Calculated properties

LaRu2RhB2 (Cmmm) / PET-OMat-S (machine-learned potential) / average volume per atom 13.7 Å3/atom
Rh₃Hf₂Sc (P4/mmm) / HSE / average volume per atom 17.0 Å3/atom